{"compound": "ferroelectric LiTaO3", "space_group": "R3c", "system": "interstitial Pd", "method": "r2SCAN", "remark": "the guest may have taken a host atom's site", "r_min(Pd–O), charge state q = +4 [angstrom]": 1.99, "r_min(Pd–O), charge state q = +3 [angstrom]": 2.04, "r_min(Pd–O), charge state q = +2 [angstrom]": 2.17, "r_min(Pd–O), charge state q = +1 [angstrom]": 2.12, "r_min(Pd–O), charge state q = 0 [angstrom]": 2.05}
{"compound": "hafnon (hafnium silicate)", "system": "Pd_Hf center", "method": "DD-RSH-CAM", "remark": "this charge state isn't settled", "r_min(Pd–O), charge state q = +2 [angstrom]": 1.88, "off-center distance of the Pd dopant, charge state +2 [angstrom]": 0.47, "r_min(Pd–O), charge state q = 0 [angstrom]": 1.91, "off-center distance of the Pd dopant, charge state 0 [angstrom]": 0.48, "r_min(Pd–O), charge state q = -1 [angstrom]": 2.00, "off-center distance of the Pd dopant, charge state -1 [angstrom]": 0.38}
{"compound": "rhombohedral lithium niobate", "space_group": "R3c", "system": "Pd_Nb center", "method": "r2SCAN", "remark": "this charge state isn't settled", "r_min(Pd–O), charge state q = +7 [angstrom]": 1.89, "off-center distance of the Pd dopant, charge state +7 [angstrom]": 0.45, "r_min(Pd–O), charge state q = +6 [angstrom]": 1.88, "off-center distance of the Pd dopant, charge state +6 [angstrom]": 0.42, "r_min(Pd–O), charge state q = +5 [angstrom]": 1.90, "off-center distance of the Pd dopant, charge state +5 [angstrom]": 0.61}
{"compound": "alpha-quartz germania", "system": "Pdᵢ center", "method": "r2SCAN", "remark": "this charge state isn't settled", "r_min(Pd–O), charge state q = +2 [angstrom]": 2.08}
{"compound": "HfZrO4", "space_group": "P21", "system": "interstitial Pd, an ordered alloy", "method": "DD-RSH-CAM", "r_min(Pd–O), charge state q = +4 [angstrom]": 1.93, "r_min(Pd–O), charge state q = +2 [angstrom]": 1.94, "r_min(Pd–O), charge state q = +1 [angstrom]": 2.05, "r_min(Pd–O), charge state q = 0 [angstrom]": 2.15, "r_min(Pd–Zr), charge state q = -3 [angstrom]": 2.38, "r_min(Pd–Zr), charge state q = -4 [angstrom]": 2.35}
{"compound": "zircon (ZrSiO₄)", "system": "Pd_Zr center", "method": "r2SCAN", "r_min(Pd–O), charge state q = -3 [angstrom]": 2.22, "off-center distance of the Pd dopant, charge state -3 [angstrom]": 0.01}
{"compound": "ordered Mg₀.₅Zn₀.₅O", "space_group": "Pmc2₁", "system": "Pdᵢ center, atomically ordered alloy", "method": "r2SCAN", "r_min(Pd–O), charge state q = +3 [angstrom]": 2.04, "r_min(Pd–O), charge state q = +1 [angstrom]": 2.03, "r_min(Pd–O), charge state q = 0 [angstrom]": 2.03}
{"compound": "normal spinel magnesium aluminate", "system": "Pdᵢ center", "method": "DD-RSH-CAM", "remark": "the guest may have taken a host atom's site", "r_min(Pd–O), charge state q = +4 [angstrom]": 1.94}